Computed values

- monoclinic arsenic tritelluride, Sb substituting for As, Wyckoff position 4i, 3-fold coordinated by Te, average bond length 2.67 Å: HSE06 (remark: this method missed its lab check) stable dopant charge state q (the only one) 0.00 e
- 2H-tungsten diselenide in No. 194, Te substituting for Se: HSE06 stable dopant charge state q (the only one) 0.00 e
- zinc-blende GeSi in F-43m, C on Si's site: r2SCAN with HSE06 band edges stable dopant charge state q (the only one) 0.00 e
- cuprite (copper(I) oxide), Li substituting for Cu: r2SCAN with HSE06 band edges stable dopant charge state q (the only one) 0.00 e
- zinc-blende indium(III) arsenide, Gd substituting for In: r2SCAN+rVV10 with HSE06 band edges (remark: this method missed its lab check) stable dopant charge state q (the only one) 0.00 e
- diamond-cubic Ge in Fd-3m, interstitial Ni: r2SCAN with HSE06 band edges (remark: a lower state may be missing; a further charge may be stable; this method missed its lab check) stable dopant charge state q (the only one) 0.00 e
- B20 ruthenium monosilicide, O in an interstitial position: HSE06 (remark: a further charge may be stable; a lower state may be missing; this method missed its lab check) stable dopant charge state q (the only one) 0.00 e
- α-germanium monotelluride in No. 160, vanadium substituting for Ge: r2SCAN+rVV10 with HSE06 band edges (remark: this method missed its lab check) stable dopant charge state q (the only one) 0.00 e
- gallium antimonide-I, Al substituting for Ga: r2SCAN+rVV10 with HSE06 band edges stable dopant charge state q (the only one) 0.00 e
- cubic ordered In0.75Al0.25As in No. 215, Y substituting for In, ordered alloy: DD-RSH-CAM stable dopant charge state q (the only one) 0.00 e
- bixbyite indium(III) oxide, Gd substituting for In, substitutional on Wyckoff letter d (multiplicity 24), surrounded by 6 oxygen atoms averaging 2.19 Å away: r2SCAN with HSE06 band edges (remark: a further charge may be stable) stable dopant charge state q (the only one) 0.00 e
- zinc-blende aluminum arsenide in No. 216, B substituting for Al: HSE06 stable dopant charge state q (the only one) 0.00 e
- tetragonal stannous oxide, Pd in an interstitial position: HSE06 (remark: a lower state may be missing; a further charge may be stable; this method missed its lab check) stable dopant charge state q (the only one) 0.00 e
- zinc-blende indium(III) antimonide, B substituting for In: DD-RSH-CAM (remark: this method missed its lab check) stable dopant charge state q (the only one) 0.00 e